As2Ba4BrCl [P2/m] was studied in r²SCAN, where its volume per atom equals 38 Å³/atom.

Cl3K2Rb [P-3m1] was studied in GGA-PBEsol, where its lowest optical phonon frequency at Γ (imaginary shown as negative) equals 62.74 cm⁻¹.